Computed values

vdW-DF2 run on HfBr4 adsorbed on bare β-Mo2N(001), coverage 0.69 per nm², intact (remark: the surface is metastable, as it has a lower form) finished: min. d(Hf–Mo), adsorbate Hf to surface Mo = 3.01 Å
r2SCAN+rVV10 run on HfCp2Cl2 adsorbed on bare Mo(110), adsorbed as the whole molecule, 0.89 per square nanometre (remark: at best metastable, as a reacted form is lower in r2SCAN+rVV10) finished: min. d(Hf–Mo), adsorbate Hf to surface Mo = 3.22 Å, min. d(Cl–Mo), adsorbate Cl to surface Mo = 2.51 Å, largest change in Hf-Cl bond length on adsorption = 0.299 Å, largest change in Hf-C bond length on adsorption = 0.039 Å, largest change in C-H bond length on adsorption = 0.021 Å